Calculated properties

At the r2SCAN+rVV10 level, a wurtzite AlN(0001) film sandwiched between O-terminated RuO2(101) electrodes under short-circuit conditions (8 cation planes thick, rutile RuO2 strained to fit the film, single domain, polarized from bottom to top, with one N moved from the film's outermost layer into the electrode at the bottom interface, one per 50 Å², neutral cell, planes counted from the interface that the polarization points away from) (remark: not checked against measurements; an electrode reconstructed; the vacancy moved or changed its form; the defect may be spread over several sites) shows a mean Bader charge per cation in cation plane 1 of 2.43 e, a mean Bader charge per cation in cation plane 2 of 2.40 e, a mean Bader charge per cation in cation plane 3 of 2.40 e, a mean Bader charge per cation in cation plane 4 of 2.40 e, a mean Bader charge per cation in cation plane 5 of 2.40 e and a mean Bader charge per cation in cation plane 6 of 2.40 e. At the r2SCAN+rVV10 level, a shorted FeCAP made of (001)-oriented Pca21 Hf0.5Zr0.5O2 and W(110) electrodes (8-cation-layer film, cation-ordered, strained bcc W electrodes matching the film, abrupt single domain, cubic fluorite taken as zero polarization, P pointing from bottom interface to top, one H added between cation planes 3 and 4 from the bottom, 1 per 79 Å², charge-neutral cell, counting starts at the interface P points away from) (remark: not checked against measurements) shows a mean Bader charge per cation in cation plane 1 of 2.43 e, a mean Bader charge per cation in cation plane 2 of 2.67 e, a mean Bader charge per cation in cation plane 3 of 2.67 e, a mean Bader charge per cation in cation plane 4 of 2.66 e, a mean Bader charge per cation in cation plane 5 of 2.67 e and a mean Bader charge per cation in cation plane 6 of 2.67 e.